amorphous In-Ga-Zn oxide (In:Ga:Zn = 3:1:1), O atom (bonded to 3 In; to 4 In without the defect; 3.42 Å from the defect) at an O vacancy (charge +2; the missing O was bonded to 4 In; nearest metals In at 2.2 Å, In at 2.6 Å, In at 2.7 Å, In at 3.1 Å and In at 3.6 Å) / HSE06 on r2SCAN geometries (remark: such values missed their lab check; a learned potential made the glass) / C_Q (e²qQ/h) of ¹⁷O -4.01 MHz
amorphous In-Ga oxide (In:Ga = 1:5), O atom (of a hydroxyl; neighbours Ga at 1.89 Å (which has 4 O), Ga at 1.91 Å (5 O); H at 0.972 Å; 0.97 Å from the defect) at interstitial H (charge -1; as a hydroxyl; nearest metals Ga at 2.5 Å, Ga at 2.6 Å, Ga at 2.8 Å, Ga at 3.0 Å and Ga at 3.2 Å) / LAK on r2SCAN geometries (remark: such values missed their lab check; a learned potential made the glass; metals trap two of the electrons, and in HSE06 such forms are almost never as stable as charge +1; includes a lasting rearrangement of the glass) / C_Q (e²qQ/h) of ¹⁷O 6.88 MHz / EFG tensor asymmetry 0.89
In-Ga-O in the amorphous phase (In:Ga at. ratio 1:2), O atom (bonded to 1 In and 2 Ga; 3.89 Å from the defect) at interstitial H (charge -1; as a hydroxyl; nearest metals Ga at 2.5 Å, In at 2.7 Å, Ga at 3.1 Å, In at 3.2 Å and Ga at 3.2 Å) / LAK on r2SCAN geometries (remark: such values missed their lab check; a learned potential made the glass; the structure isn't a minimum in HSE06; metals trap two of the electrons, and in HSE06 such forms are almost never as stable as charge +1; includes a lasting rearrangement of the glass) / C_Q (e²qQ/h) of ¹⁷O 2.77 MHz
In-Ga-O in the amorphous phase (In:Ga at. ratio 2:1), O atom (bonded to 4 In at 2.07 to 2.42 Å), quenched sample no. 5, free of defects / HSE06 on r2SCAN geometries (remark: such values missed their lab check; a learned potential made the glass) / C_Q (e²qQ/h) of ¹⁷O -3.61 MHz
Ga-Zn-O in the amorphous phase (Ga:Zn at. ratio 1:5), O atom (bonded to 4 Zn; 3.20 Å from the defect) at an O vacancy (charge +2; the missing O was bonded to 1 Ga and 3 Zn; nearest metals Zn at 2.0 Å, Zn at 2.4 Å, Zn at 2.6 Å, Ga at 2.6 Å and Zn at 3.0 Å) / DFT (r2SCAN) (remark: such values missed their lab check; a learned potential made the glass) / C_Q (e²qQ/h) of ¹⁷O 2.35 MHz / EFG tensor asymmetry 0.55
amorphous InGaZnO_x (In/Ga/Zn molar ratio 3/2/1), O atom (neighbours Ga at 1.82 Å (which has 4 O), In at 2.11 Å (5 O), In at 2.12 Å (6 O); 2.75 Å from the defect) at an O vacancy (charge +2; the missing O was bonded to 1 In and 2 Ga; nearest metals In at 2.2 Å, Ga at 2.4 Å, Ga at 3.2 Å, In at 3.7 Å and Ga at 3.8 Å) / DFT (r2SCAN) (remark: such values missed their lab check; a learned potential made the glass; the sign means little, as η is near 1) / C_Q (e²qQ/h) of ¹⁷O -3.42 MHz / EFG tensor asymmetry 0.94
amorphous InGaZnO_x (In/Ga/Zn molar ratio 10/1/1), O atom (bonded to 3 In; 2.13 Å from the defect) at interstitial H (charge +1; as a hydroxyl; nearest metals In at 2.5 Å, In at 2.6 Å, In at 2.6 Å, In at 2.8 Å and In at 3.1 Å) / HSE06 on r2SCAN geometries (remark: such values missed their lab check; a learned potential made the glass; includes a lasting rearrangement of the glass) / C_Q (e²qQ/h) of ¹⁷O 3.72 MHz
amorphous InGaZnO_x (In/Ga/Zn molar ratio 1/3/2), O atom (bonded to 2 In and 2 Ga at 1.90 to 2.47 Å), quenched sample no. 6, free of defects / HSE06 on r2SCAN geometries (remark: such values missed their lab check; a learned potential made the glass) / C_Q (e²qQ/h) of ¹⁷O -3.39 MHz
amorphous InGaZnO<sub>4</sub> with a low mass density of 5.53 g cm⁻³, O atom (bonded to 2 Ga and 1 Zn; to 1 In, 2 Ga and 1 Zn without the defect; 3.92 Å from the defect) at an O vacancy with one H 2.7 Å away (charge -1; as H on metal; the missing O was bonded to 2 In and 1 Zn; the metals nearest to the vacant site are Zn at 1.7 Å, In at 1.7 Å, In at 2.3 Å, Zn at 3.2 Å and In at 3.3 Å) / HSE06 on r2SCAN geometries (remark: such values missed their lab check; a learned potential made the glass; metals trap two of the electrons, and in HSE06 such forms are almost never as stable as charge +1; the sign means little, as η is near 1) / C_Q (e²qQ/h) of ¹⁷O 2.72 MHz
amorphous In-Ga-Zn oxide (In:Ga:Zn = 1:4:1), O atom (bonded to 3 In and 1 Ga; 2.66 Å from the defect) at interstitial H (charge -1; as H on metal; nearest metals Ga at 1.6 Å, Ga at 1.6 Å, Ga at 2.5 Å, Ga at 3.1 Å and Ga at 3.3 Å) / DFT (r2SCAN) (remark: such values missed their lab check; a learned potential made the glass; usually not the lowest form at this charge; includes a lasting rearrangement of the glass) / C_Q (e²qQ/h) of ¹⁷O 2.06 MHz / EFG tensor asymmetry 0.48
In-Ga-O in the amorphous phase (In:Ga at. ratio 3:1), O atom (bonded to 4 In; 3.48 Å from the defect) at interstitial H (charge +1; as a hydroxyl; nearest metals Ga at 2.2 Å, In at 2.6 Å, In at 3.0 Å, Ga at 3.1 Å and In at 3.2 Å) / DFT (r2SCAN) (remark: such values missed their lab check; a learned potential made the glass) / C_Q (e²qQ/h) of ¹⁷O -2.01 MHz / EFG tensor asymmetry 0.78
a-Ga<sub>2</sub>O<sub>3</sub>, O atom (bonded to 3 Ga; 2.57 Å from the defect) at interstitial H (charge -1; as a hydroxyl; nearest metals Ga at 2.5 Å, Ga at 2.6 Å, Ga at 2.9 Å, Ga at 3.2 Å and Ga at 3.2 Å) / DFT (r2SCAN) (remark: such values missed their lab check; a learned potential made the glass; it may ionize in a larger cell; metals trap two of the electrons) / C_Q (e²qQ/h) of ¹⁷O 5.52 MHz / EFG tensor asymmetry 0.59
Ga-Zn-O in the amorphous phase (Ga:Zn at. ratio 1:1), O atom (bonded to 4 Zn at 1.94 to 2.06 Å), quenched sample no. 8, free of defects / DFT (r2SCAN) (remark: such values missed their lab check; a learned potential made the glass) / C_Q (e²qQ/h) of ¹⁷O 2.14 MHz / EFG tensor asymmetry 0.11
amorphous Ga-Zn oxide (Ga:Zn = 2:1), O atom (bonded to 2 Ga and 1 Zn; 3.06 Å from the defect) at an O vacancy with one H 3.5 Å away (charge -1; as H on metal; the missing O was bonded to 2 Ga and 1 Zn; the metals nearest to the vacant site are Ga at 1.3 Å, Ga at 1.8 Å, Zn at 2.1 Å, Ga at 3.2 Å and Ga at 3.5 Å) / DFT (r2SCAN) (remark: such values missed their lab check; a learned potential made the glass; metals trap two of the electrons) / C_Q (e²qQ/h) of ¹⁷O 5.51 MHz / EFG tensor asymmetry 0.36
amorphous InGaZnO_x (In/Ga/Zn molar ratio 1/3/6), O atom (bonded to 2 Ga and 1 Zn; 2.63 Å from the defect) at an O vacancy holding one H (charge -1; as H on metal; the missing O was bonded to 1 Ga and 3 Zn; nearest metals Zn at 1.5 Å, Ga at 1.7 Å, Zn at 2.0 Å, Zn at 2.3 Å and Ga at 3.5 Å) / DFT (r2SCAN) (remark: such values missed their lab check; a learned potential made the glass; metals trap two of the electrons, and in HSE06 such forms are almost never as stable as charge +1) / C_Q (e²qQ/h) of ¹⁷O 5.66 MHz / EFG tensor asymmetry 0.37
Ga-Zn-O in the amorphous phase (Ga:Zn at. ratio 1:2), O atom (bonded to 1 Ga and 2 Zn at 1.80 to 1.96 Å), quenched sample no. 3, free of defects / HSE06 on r2SCAN geometries (remark: such values missed their lab check; a learned potential made the glass) / C_Q (e²qQ/h) of ¹⁷O 4.93 MHz